SnSi3O8 in C2 by rigid-ion Morse (force field) => lowest q = 0 optical phonon frequency ν_opt (minus sign if imaginary) 87.39 cm^-1
kalsilite (KAlSiO4) in P6_3, No. 173 by PBEsol => lowest q = 0 optical phonon frequency ν_opt (minus sign if imaginary) 56.75 cm^-1, mean electronic dielectric constant ε_∞ 2.478, direction-averaged n(0) 1.574, optical anisotropy Δn (n_e − n_o) -0.004 [experiment: refractive index = 1.54 (kalsilite, at 589 nm, anisotropic crystal), size of the birefringence = 0.005 (kalsilite, at 589 nm)]
AlIn2GaAs4 in P-42m, +0.8% uniaxial strain along [001] by PBEsol => lowest q = 0 optical phonon frequency ν_opt (minus sign if imaginary) 47.98 cm^-1
CdZnTe2 in R3m, -0.75% biaxial strain in the (0001) plane by MACE-MPA-0 (machine-learned potential) => lowest q = 0 optical phonon frequency ν_opt (minus sign if imaginary) 31.89 cm^-1
MoP in P-6m2 by PBE => lowest q = 0 optical phonon frequency ν_opt (minus sign if imaginary) 393.1 cm^-1
NiZnSn2 in P-3m1, at 5 GPa by PBEsol => lowest q = 0 optical phonon frequency ν_opt (minus sign if imaginary) 135.1 cm^-1
Sc2MgO4 in R3m, No. 160 by rigid-ion Morse (force field) => lowest q = 0 optical phonon frequency ν_opt (minus sign if imaginary) 125.3 cm^-1
FeRu in P4/mmm, +1% uniaxial strain along [100] by PBEsol (remark: doubtful) => lowest q = 0 optical phonon frequency ν_opt (minus sign if imaginary) 158.9 cm^-1